First-principles data

gas-phase formation of Zn(NH2)2 and C2H6 from Zn(C2H5)(NH2) and NH3 by protonolysis | r²SCAN-D4//ωB97X-D3(BJ) | reaction enthalpy at 298 K -42.3 kJ/mol
gas-phase oxidative-addition reaction [Rh(acac)(CO)] + H2S → [RhH(acac)(SH)(CO)], acac: acetylacetonate | PBE0-D3(BJ)//ωB97X-D3(BJ) (remark: the same calculation in ωB97M-V missed its lab check on transition metals' reaction enthalpies) | reaction enthalpy at 298 K -119.8 kJ/mol
gas-phase reaction of Mo(N(CH3)2)4 with Si2H6 to form Mo(N(CH3)2)3(SiH3) and SiH3N(CH3)2 | ωB97M-V//ωB97X-D3(BJ) (remark: not checked against measurements; a ground state's spin is unsure) | reaction enthalpy at 298 K 4.3 kJ/mol | Gibbs energy of reaction at 100 °C and 1 bar -15.5 kJ/mol | Gibbs energy of reaction at 200 °C and 1 bar -20.5 kJ/mol | Gibbs energy of reaction at 300 °C and 1 bar -25.3 kJ/mol | Gibbs energy of reaction at 400 °C and 1 bar -30.1 kJ/mol
gas-phase abstraction Co(Me-amd)2 + CH3 → Co(CH3NC(CH3)NCH2)(Me-amd) + CH4, Me-amd: N,N'-dimethylacetamidinate | PW6B95-D3(BJ)//ωB97X-D3(BJ) (remark: the same calculation in ωB97M-V missed its lab check on transition metals' reaction enthalpies; spin-contaminated) | reaction enthalpy at 298 K -96.7 kJ/mol
the gas-phase oxidative addition Mo(C6H6)(CO)2 + HCl → MoH(C6H6)Cl(CO)2 | r²SCAN-D4//ωB97X-D3(BJ) (remark: the same calculation in ωB97M-V missed its lab check on transition metals' reaction enthalpies; the path may end in a higher isomer of the product) | reaction enthalpy at 298 K -153.3 kJ/mol
oxidative-addition pathway from Ir(acac)(CO)2 + GeH4 to IrH(GeH3)(acac)(CO)2 in the gas phase, acac: acetylacetonate | ωB97M-V//ωB97X-D3(BJ) (remark: this method missed its lab check on transition metals' reaction enthalpies) | reaction enthalpy at 298 K -39.7 kJ/mol | Gibbs energy of reaction at 100 °C and 1 bar 10.8 kJ/mol | Gibbs energy of reaction at 200 °C and 1 bar 25.0 kJ/mol | Gibbs energy of reaction at 300 °C and 1 bar 39.1 kJ/mol | Gibbs energy of reaction at 400 °C and 1 bar 53.1 kJ/mol
gas-phase protolysis Ru(CH2CHCH2)2(cod) + HI → Ru(CH2CHCH2)(cod)I + CH3CHCH2, cod: 1,5-cyclooctadiene | PBE0-D3(BJ)//ωB97X-D3(BJ) (remark: the same calculation in ωB97M-V missed its lab check on transition metals' reaction enthalpies) | reaction enthalpy at 298 K -40.8 kJ/mol
gas-phase formation of TiBrCl3 and HCl from TiCl4 and HBr by protonolysis | r²SCAN-D4//ωB97X-D3(BJ) (remark: the same calculation in ωB97M-V missed its lab check on transition metals' reaction enthalpies) | reaction enthalpy at 298 K 0.1 kJ/mol
the gas-phase oxidative addition Ir(hfac)(CO) + HI → IrH(hfac)I(CO), hfac: hexafluoroacetylacetonate | PW6B95-D3(BJ)//ωB97X-D3(BJ) (remark: the same calculation in ωB97M-V missed its lab check on transition metals' reaction enthalpies) | reaction enthalpy at 298 K -226.7 kJ/mol
gas-phase formation of SiI4 and HF from SiFI3 and HI by protonolysis | CCSD(T)//ωB97X-D3(BJ) | reaction enthalpy at 298 K 54.9 kJ/mol
gas-phase formation of Ta(CH3S)Br4 and HBr from TaBr5 and CH3SH by protonolysis | r²SCAN-D4//ωB97X-D3(BJ) (remark: the same calculation in ωB97M-V missed its lab check on transition metals' reaction enthalpies) | reaction enthalpy at 298 K 15.3 kJ/mol
gas-phase protolysis Rh(EtCp)(chd) + HI → Rh(chd)I + EtCpH, EtCpH: 1-ethylcyclopentadiene, chd: 1,3-cyclohexadiene | r²SCAN-D4//ωB97X-D3(BJ) (remark: the same calculation in ωB97M-V missed its lab check on transition metals' reaction enthalpies) | reaction enthalpy at 298 K 54.8 kJ/mol
gas-phase protolysis Pt(CH3)2(cod) + H2O2 → Pt(CH3)(OOH)(cod) + CH4, cod: 1,5-cyclooctadiene | PBE0-D3(BJ)//ωB97X-D3(BJ) (remark: the same calculation in ωB97M-V missed its lab check on transition metals' reaction enthalpies) | reaction enthalpy at 298 K -48.5 kJ/mol
vapor-phase conversion of TaH(CH3)3Cl and SiH4 into TaH2(CH3)3 and SiH3Cl by exchange of ligands | ωB97M-V//ωB97X-D3(BJ) (remark: not checked against measurements) | reaction enthalpy at 298 K 90.0 kJ/mol | Gibbs energy of reaction at 100 °C and 1 bar 78.7 kJ/mol | Gibbs energy of reaction at 200 °C and 1 bar 75.7 kJ/mol | Gibbs energy of reaction at 300 °C and 1 bar 72.8 kJ/mol | Gibbs energy of reaction at 400 °C and 1 bar 69.8 kJ/mol
protonolysis reaction InF3 + (CH3)3CNH2 → In((CH3)3CNH)F2 + HF in the gas phase | CCSD(T)//ωB97X-D3(BJ) | reaction enthalpy at 298 K 5.6 kJ/mol
gas-phase formation of Si(OH)4 and HF from SiF(OH)3 and H2O by protonolysis | r²SCAN-D4//ωB97X-D3(BJ) | reaction enthalpy at 298 K 41.1 kJ/mol
gas-phase silylation Ir(cod)Cp + SiH4 → Ir(SiH3)(cod) + CpH, cod: 1,5-cyclooctadiene | ωB97M-V//ωB97X-D3(BJ) (remark: not checked against measurements) | reaction enthalpy at 298 K 207.0 kJ/mol | Gibbs energy of reaction at 100 °C and 1 bar 187.5 kJ/mol | Gibbs energy of reaction at 200 °C and 1 bar 182.2 kJ/mol | Gibbs energy of reaction at 300 °C and 1 bar 176.7 kJ/mol | Gibbs energy of reaction at 400 °C and 1 bar 171.3 kJ/mol
gas-phase protolysis TiCpCl3 + N2H4 → Ti(NH2NH)Cl3 + CpH | PW6B95-D3(BJ)//ωB97X-D3(BJ) (remark: the same calculation in ωB97M-V missed its lab check on transition metals' reaction enthalpies) | reaction enthalpy at 298 K 39.3 kJ/mol
the gas-phase abstraction Sc(N(CH3)2)3 + O → Sc(CH3NCH2)(N(CH3)2)2 + OH | PW6B95-D3(BJ)//ωB97X-D3(BJ) (remark: the same calculation in ωB97M-V missed its lab check on transition metals' reaction enthalpies) | reaction enthalpy at 298 K -94.8 kJ/mol
the gas-phase ligand exchange Cu(dmap)2 + SiH(CH3)3 → CuH(dmap) + Si(CH3)3(OCH(CH2N(CH3)2)(CH3)), dmap: 1-dimethylamino-2-propoxide | PBE0-D3(BJ)//ωB97X-D3(BJ) (remark: not checked against measurements) | reaction enthalpy at 298 K 39.7 kJ/mol
gas-phase reaction CH3CH2N(CH3)CH3 → CH3CH2NCH3 + CH3 | ωB97M(2)//PBE0-D3(BJ) (remark: not checked against measurements) | reaction enthalpy at 298 K 329.9 kJ/mol
vapor-phase conversion of RhF6 and GeH4 into RhHF5 and GeH3F by exchange of ligands | PBE0-D3(BJ)//ωB97X-D3(BJ) (remark: not checked against measurements; a species has a lower, rearranged form) | reaction enthalpy at 298 K -106.0 kJ/mol
gas-phase formation of PH2SiH3 and HN(CH3)2 from SiH3N(CH3)2 and PH3 by protonolysis | PW6B95-D3(BJ)//ωB97X-D3(BJ) | reaction enthalpy at 298 K 28.5 kJ/mol
gas-phase formation of Hf(OH)2I2 and HI from Hf(OH)I3 and H2O by protonolysis | PW6B95-D3(BJ)//ωB97X-D3(BJ) (remark: the same calculation in ωB97M-V missed its lab check on transition metals' reaction enthalpies) | reaction enthalpy at 298 K 7.0 kJ/mol
vapor-phase conversion of HfH3(CH3O) and BH3 into HfH4 and BH2OCH3 by exchange of ligands | r²SCAN-D4//ωB97X-D3(BJ) (remark: not checked against measurements) | reaction enthalpy at 298 K 70.8 kJ/mol
gas-phase reaction Ru(dmpd)2 + Si(NH2)4 → Ru(dmpd)(NH2) + Si(NH2)3(CH(C(CH2)(CH3))2), second reactant: a molecular model of an amino group; surface modeled: silicon nitride; dmpd: 2,4-dimethylpentadienyl | PBE0-D3(BJ)//ωB97X-D3(BJ) (remark: not checked against measurements) | reaction enthalpy at 298 K 243.9 kJ/mol
the gas-phase ligand exchange WOF4 + SiH2I2 → WOF3I + SiH2FI | PBE0-D3(BJ)//ωB97X-D3(BJ) (remark: not checked against measurements) | reaction enthalpy at 298 K -12.2 kJ/mol
vapor-phase conversion of HfH3F and BH3 into HfH4 and BH2F by exchange of ligands | CCSD(T)//ωB97X-D3(BJ) (remark: not checked against measurements) | reaction enthalpy at 298 K 109.3 kJ/mol
gas-phase abstraction by O from Rh(N,N'-dimethylacetamidinate)(CO)2, giving Rh(CH3NC(CH3)NCH2)(CO)2 + OH, Me-amd: N,N'-dimethylacetamidinate | ωB97M-V//ωB97X-D3(BJ) (remark: this method missed its lab check on transition metals' reaction enthalpies) | reaction enthalpy at 298 K -72.8 kJ/mol | Gibbs energy of reaction at 100 °C and 1 bar -79.2 kJ/mol | Gibbs energy of reaction at 200 °C and 1 bar -81.4 kJ/mol | Gibbs energy of reaction at 300 °C and 1 bar -83.8 kJ/mol | Gibbs energy of reaction at 400 °C and 1 bar -86.3 kJ/mol
protolysis of Pt(MeCp)Me3 with HBr in the gas phase, yielding Pt(CH3)3Br + MeCpH, MeCpH: 1-methylcyclopentadiene | PW6B95-D3(BJ)//ωB97X-D3(BJ) (remark: the same calculation in ωB97M-V missed its lab check on transition metals' reaction enthalpies) | reaction enthalpy at 298 K 25.2 kJ/mol
the gas-phase insertion MoHCp(CO)3 + SiF2 → Mo(SiHF2)Cp(CO)3 | r²SCAN-D4//ωB97X-D3(BJ) (remark: the same calculation in ωB97M-V missed its lab check on transition metals' reaction enthalpies) | reaction enthalpy at 298 K -203.0 kJ/mol
gas-phase reaction between Mo(N(CH3)2)4 and AlH3 that forms MoH(N(CH3)2)3 and AlH2(N(CH3)2) | r²SCAN-D4//ωB97X-D3(BJ) (remark: not checked against measurements) | reaction enthalpy at 298 K -29.6 kJ/mol